According to r2SCAN, a boron substitutional on silicon in disilicon dinitride oxide (Si2N2O) (space group Cmc21) (charge +1, C1 symmetry, local vibrational mode: the 2nd highest of 3, mostly of atoms other than the defect's B, in a phonon gap) (remark: its lab check passed, but had no case like this) has a harmonic vibrational frequency of 826 cm-1 and a harmonic vibrational frequency with the defect's ¹¹B replaced by ¹⁰B of 831 cm-1.
According to HSE06 at r2SCAN's lattice, the complex formed by a magnesium substitutional on zinc and an interstitial lithium atom in wurtzite zinc oxide (space group P63mc) (charge +1, Cs symmetry, local vibrational mode: the 2nd highest of 5) (remark: its lab check passed, but had no case like this; may lie within the host's longitudinal optical band) has a harmonic vibrational frequency of 605 cm-1.
According to rev-vdW-DF2, the band of the rock of CH2 bonded to C and N (mixed with the torsion of OH bonded to Si; C-C stretch of CH2 bonded to two C; the 2nd highest in wavenumber of 4 such; one mode per cell) at the reacting site after the step O-H* + SiMe3(NC4H8) → O-SiMe2(NC4H8)* + CH4 on hydroxylated (101) face of α-cristobalite SiO2 with 4.9 OH nm⁻² present as single silanols (cell area 1.6 nm²) (remark: such values missed their lab check in r2SCAN+rVV10; the product may have lower forms) has a harmonic frequency of 1034 cm-1.
At the r2SCAN level, Li on Zn's site next to N on Se's site in zinc-blende ZnSe (space group F-43m) (charge -1, C3v symmetry, local vibrational mode: the 2nd highest of 3, shared by the defect's N and Li, 2-fold degenerate) (remark: the cell may be too small) shows a harmonic vibrational frequency of 329 cm-1, a harmonic vibrational frequency (64-site supercell, single k-point) of 338 cm-1, a harmonic LVM frequency (defect nitrogen as ¹⁵N instead of ¹⁴N) of 325 cm-1 and a harmonic wavenumber ν̃ of the ⁶Li-labeled defect (⁶Li replacing ⁷Li) of 342 cm-1.
At the rev-vdW-DF2 level, the band of the antisymmetric Mo-C stretch of C bonded to Co, three Mo and O (mixed with the Co-C stretch of C bonded to Co, three Mo and O; the lower in wavenumber of 2 such; one mode per cell) at the reacting site after the step CoCp(CO)2 → Co(C5H5)(CO)* + CO* on bare Mo(110) (1.1 nm² cell) (remark: such values missed their lab check in r2SCAN+rVV10; the product may have lower forms) shows a harmonic frequency of 300 cm-1.
According to PBEsol, the band of the torsion of OH bonded to Hf (mixed with the motion of the slab's own bonds; one mode per cell) at the reacting site before the step O-H* + SiCl4 → O-SiCl3* + HCl on hydroxylated m-HfO2(-111) with 2.3 terminal and 2.3 bridging OH groups per nm² (cell area 1.3 nm²) (remark: such values missed their lab check in r2SCAN+rVV10; less sure, as it couples to atoms that were held) has a harmonic frequency of 553 cm-1.
According to HSE06 at r2SCAN's lattice, the complex formed by a silicon substitutional on gallium and a zinc substitutional on gallium in cubic gallium phosphide (charge 0, Cs symmetry, local vibrational mode: the 2nd highest of 3) has a harmonic vibrational frequency (64-site supercell, single k-point) of 463 cm-1.
At the rev-vdW-DF2 level, the band of the wag of NH2 bonded to Hf and Si (the lower in wavenumber of 2 such; one mode per cell) at the reacting site after the step N-H* + N-HfCl3* → (N)2HfCl2* + HCl (earlier: HfCl4 binds at N-H and loses Cl as HCl) on β-Si3N4(0001) with 6.0 NH2/nm² and 6.0 NH/nm² (cell area 1.5 nm²) (remark: such values missed their lab check in r2SCAN+rVV10; the product may have lower forms; less sure, as it couples to atoms that were held) shows a harmonic frequency of 753 cm-1.